Computed values

[r2SCAN+U] IrCe6Br10 [P-1]: energy above hull = 0.0 meV/atom, density = 4.96 g/cm³
[r2SCAN+rVV10] C24H24F6PS16 [P-1]: daylight through a 10 nm film = 92 %, width of hyperbolic range = 0.26 eV, mean interband ε2 from 800 to 2500 nm = 0.92
[r2SCAN meta-GGA] SrCaMg2Si2 [P-3m1]: quadrupole coupling size (Ca) = 0.112 MHz, highest NQR line (Ca) = 0.024 MHz, field gradient Vzz (Mg) = 2.62 ×10²¹ V/m², field gradient's asymmetry (Mg) = 0.00, quadrupole coupling size (Mg) = 12.6 MHz, highest NQR line (Mg) = 3.79 MHz
[r2SCAN+rVV10 shifted to the HSE06 gap] CsRbK2I4 [P2/m]: onset of direct absorption at 1 per μm = 4.95 eV, calculated onset above band gap = 0.02 eV, onset of direct absorption at 10 per μm = 5.70 eV, direct absorption at 589 nm = 0.00 per μm, efficiency of an ideal solar cell 0.5 μm thick by direct absorption = 0.0 %